[r²SCAN] NbGaGe (Cmcm, no. 63): abs. cross section per particle volume (small sphere in water, 400–700 nm) = 8.2 μm²/μm³, abs. cross section per particle volume (small sphere in water, 700–1350 nm) = 3.7 μm²/μm³
[r²SCAN] ScFe₂Ge₂ (I4/mmm, no. 139): imaginary part of the interband dielectric function at 3 eV = 11, imaginary part of the interband dielectric function at 5 eV = 9.7
[r²SCAN] ZrRhCuIn (F4̄3m, no. 216): ΔHf = -0.5 eV/atom
[r²SCAN] HfCoPdZn (F4̄3m, no. 216): mean atoms-in-molecules (AIM) charge on Hf = 1.64 e, mean atoms-in-molecules (AIM) charge on Co = -0.51 e, mean atoms-in-molecules (AIM) charge on Pd = -1.20 e, mean atoms-in-molecules (AIM) charge on Zn = 0.07 e
[r2SCAN shifted to the HSE06 gap] Ca₂Ta₂O₇ (P2₁, no. 4): principal refractive index at 589 nm (axis inclined 3° to c) = 2.03, refractive index at 589 nm nearly parallel to a* = 2.03, b-axis refractive index at 589 nm = 2.09
[r2SCAN+rVV10] SrYBi₂ (R3̄m, no. 166): abs. cross section per particle volume (small sphere in water, 400–700 nm) = 20 μm²/μm³, abs. cross section per particle volume (small sphere in water, 700–1350 nm) = 11 μm²/μm³
[r²SCAN] Sc8CTe4S3 (R-3m): Vzz at the C nucleus = -0.01 ×10²¹ V/m², Vzz at the S nucleus = -1.61 ×10²¹ V/m², EFG asymmetry parameter η at the S site = 0.88, S NQCC (absolute value) = 2.70 MHz, frequency of the uppermost S NQR line = 1.51 MHz
[r2SCAN+rVV10] Cs₄CaGe₃Br₁₂ (Im3̄m, no. 229): Cs 5p electron count per atom (filled states) = 6.0, VBM-referenced center of mass of the occupied Cs 5p partial DOS = -8.03 eV, Ge 4s electron count per atom (filled states) = 1.9, VBM-referenced center of mass of the occupied Ge 4s partial DOS = -6.78 eV, Ge 4p electron count per atom (filled states) = 1.7, Br 4p electron count per atom (filled states) = 5.5